Simulation summary

[PET-OMat-S (machine-learned potential)] ordered Ga₀.₇₅Al₀.₂₅P₀.₂₅Sb₀.₇₅ (No. 8): lowest q = 0 optical phonon frequency ν_opt (minus sign if imaginary) = 45.27 cm^-1
[PBEsol] YHfTaO₆ (No. 102): static dielectric constant ε0 = 31
[PBEsol] KRbI2BrCl (P1) (remark: doubtful): harmonic mean of the directional hole effective masses = 2.096 m₀
[PET-OMat-S+D3(BJ) (machine-learned potential)] SrCaCdI₆ (No. 149): volume = 40 Å³ per atom
[HSE06] ZnO (No. 87): computed minimum direct band gap = 2.804 eV [experiment: ZnO (P63mc): band gap = 3.44 eV (0 K)]
[r²SCAN] ordered In₀.₄Al₀.₆P (No. 44): ΔEf = -0.6 eV/atom
[PBEsol] RuRhPtAl₃ (No. 38): DOS near EF (about ±0.2 eV) = 0.218 states/eV per atom, G_Hill = 111.8 GPa, E_Hill = 286.0 GPa, Poisson's ratio νH in the Hill approximation = 0.279, vL (polycrystal) = 6.065 km s⁻¹, polycrystalline transverse sound velocity = 3.361 km s⁻¹
[MACE-MPA-0 (machine-learned potential)] ordered MgGe₀.₅Si₀.₅P₂ (No. 82): lowest q = 0 optical phonon frequency ν_opt (minus sign if imaginary) = 121.8 cm^-1
[HSE06+D3] ordered AlSe₀.₅S₀.₅ (No. 10): crystallographic density Dx = 2.875 g/cm³, mean nearest-neighbour distance = 2.341 Å, lattice constant a = 6.316 Å, b lattice parameter = 3.655 Å, lattice parameter c = 8.495 Å, conventional-cell β = 103.6 °
[PBEsol] BaLu₂O₄ (No. 63): volume = 15 Å³ per atom
[PBEsol+DMFT] LiRh (No. 187): largest long-lived d-shell local moment in the paramagnetic state = 0.180 μ_B, largest instantaneous d-electron local moment = 1.210 μ_B, quasi-particle mass in units of the bare band mass = 1.319
[optPBE-vdW] GaPbS (No. 166): ΔEf = -0.4 eV/atom